Calculated properties

[DFT (r2SCAN)] Sn7Mg12Sr2 (P-6, No. 174): B0 = 46 GPa
[DFT (r2SCAN)] AgPtSr2 (P21/m, No. 11): B0 = 43 GPa
[DFT (r2SCAN)] PtMoNb6 (I4/mmm, No. 139): B0 = 204 GPa
[DFT (r2SCAN)] TiAuZn2 (F-43m): B0 = 136 GPa